{"compound": "Al3 La1 O9 Y2", "space_group": "No. 8", "method": "HSE", "mean distance between the aluminum site and the 6 closest atoms [Å]": 2.178}
{"compound": "GdY3Al4O12", "space_group": "Pm", "method": "GGA-PBEsol", "mean distance between the aluminum site and the 6 closest atoms [Å]": 1.909}